Calculated properties

Task: estimate the DFT-r2SCAN result for ScAlN2 in P-4m2 (+2% biaxial strain in the (001) plane).
Answer: unit cell dimension a 3.327 Å, unit-cell edge length c 4.539 Å, D_calc 3.305 g cm⁻³, average nearest-neighbour interatomic distance 1.980 Å, shortest Sc nearest-neighbour distance 2.090 Å and maximum distance from Sc to its first-shell neighbors 2.090 Å

Q: What does r²SCAN+SOC give for Al2Ga2AsSb3 in R3m, No. 160?
A: The formation energy from the elements is -0.28 eV atom⁻¹.

Q: What does DFT-PBEsol give for CsCuSe in Cmcm (remark: without LO-TO splitting)?
A: The top zone-centre optical mode is 332 1/cm.

Q: What does MACE-MPA-0 (machine-learned potential) give for RePd8 in I4/mmm?
A: The formation energy from the elements is 0.01 eV atom⁻¹.